formula	space group	functional	remark	result	lab value
orthorhombic La3P2S	Immm	r²SCAN+rVV10	-	energy of formation -2.09 eV/atom	-
N3H13S2O8	C2/c	r²SCAN with spin–orbit coupling	-	valence spin splitting 0.00 meV; valence spin splitting coefficient α 0.00 eV Å; conduction spin splitting 0.00 meV; conduction spin splitting coefficient α 0.00 eV Å	-
orthorhombic CoFeF5	Immm	r²SCAN+U	-	net moment 0.00 μB/atom	-
tetragonal Cs2CuHgF6	I4/mmm	DFT-r2SCAN	-	sizes of spin moments (with spin-orbit coupling, Cu) 0.74 μB; net spin moment (with spin-orbit coupling) 1.00 μB per formula unit	-
Mg(ClO4)2	P21/c	DFT-r2SCAN	-	electrons per atom (filled shells, Cl 3p) 1.4; band centre from the valence band top (filled shells, Cl 3p) -7.44 eV; electrons per atom (filled shells, O 2p) 4.7; band centre from the valence band top (filled shells, O 2p) -2.85 eV	-
monoclinic Co6Al19	C2/m	DFT-r2SCAN	metallic, and in good metals electrons carry most of the heat	bulk over shear modulus 1.81; longitudinal sound speed 7.43 km/s; transverse sound speed 4.19 km/s; mean sound speed 4.66 km/s; Debye temperature 574 K; minimum lattice thermal conductivity 1.5 W/(m K)	-
monoclinic Y4InGa	P21/m	DFT-r2SCAN	-	electrons per atom (filled shells, Y 4d) 2.0; band centre from the Fermi level (filled shells, Y 4d) -1.36 eV; electrons per atom (filled shells, In 5s) 1.2; band centre from the Fermi level (filled shells, In 5s) -5.57 eV; electrons per atom (filled shells, In 5p) 2.6; band centre from the Fermi level (filled shells, In 5p) -1.51 eV	-
tetragonal Sc4Co3Ga16	P4/mmm	DFT-r2SCAN	-	volume 15.9 Å³/atom	-
orthorhombic Sr3NiP2	Pnma	r²SCAN+rVV10	-	energy of formation -0.98 eV/atom	-
RbCrP2Se6S	C2	r²SCAN+rVV10	-	computed least direct gap 1.76 eV	-
orthorhombic AcCu2GaS4	I222	DFT-r2SCAN	-	volume 21.0 Å³/atom	-
C40 vanadium disilicide	-	DFT-r2SCAN	-	energy of formation -0.47 eV/atom	formation enthalpy = -125.52 kJ/mol (298 K)
Ni8GaSi2	C2/m	DFT-r2SCAN	-	unscreened plasma energy of free electrons 4.54 eV; least unscreened plasma energy over polarisations 4.26 eV; lowest plasmon 19.01 eV; plasmonic quality −ε1/ε2 at 633 nm 0.46; sunlight absorbed by an opaque piece 37 %; daylight through a 10 nm film 32 %	-
tetragonal Sc2MgIr4Al	P4/mmm	DFT-r2SCAN	-	states at the Fermi level 0.33 per eV per atom	-
cubic Ba4Cu3Si20	Pm-3n	DFT-r2SCAN	-	shear modulus 44.4 GPa; Young's modulus 113 GPa; Poisson ratio 0.27; density 3.92 g/cm³; hydrostatic bulk modulus 80.4 GPa; universal anisotropy index 0.08	-
cubic K8TiP4	Fd-3m	r²SCAN+rVV10	-	nearest neighbours (Ti–P) 2.47 Å; nearest neighbours (K–Ti) 3.22 Å; nearest neighbours (K–P) 3.34 Å	-
MgZn2-type CaAl2	-	DFT-r2SCAN	-	mean Bader charge (Ca) 1.27 e; mean Bader charge (Al) -0.63 e	-
tetragonal Rb3Mn2F7	I4/mmm	r²SCAN+U	-	volume 16.7 Å³/atom	-
tetragonal LaCoNiGe2	I-4m2	DFT-r2SCAN	-	mean Bader basin volume (La) 20.9 Å³; mean Bader basin volume (Co) 14.0 Å³; mean Bader basin volume (Ni) 14.3 Å³; mean Bader basin volume (Ge) 18.9 Å³	-
C13H16N4OS	P-1	r²SCAN with spin–orbit coupling	-	valence spin splitting 0.00 meV; valence spin splitting coefficient α 0.00 eV Å; conduction spin splitting 0.00 meV; conduction spin splitting coefficient α 0.00 eV Å	-
tetragonal YSc4In5	P4/mmm	DFT-r2SCAN	-	mean Bader charge (Y) 1.25 e; mean Bader charge (Sc) 1.29 e; mean Bader charge (In) -1.28 e	-
trigonal RbInUBr6	P-31c	r²SCAN+U	-	sizes of spin moments (with spin-orbit coupling, U) 1.86 μB; net spin moment (with spin-orbit coupling) 1.90 μB per formula unit	-
monoclinic Tl3ScPu2Te6	C2/m	r²SCAN+rVV10 shifted to the HSE06 gap	-	refractive index at long wavelengths 3.06; electronic permittivity 9.37; refractive index at 589 nm 3.50; birefringence at long wavelengths 0.073; birefringence at 589 nm 0.223; onset of direct absorption at 1 per μm 1.49 eV	-
rhombohedral TlBiSeS	R3m	r²SCAN+rVV10	-	energy of formation -0.50 eV/atom	-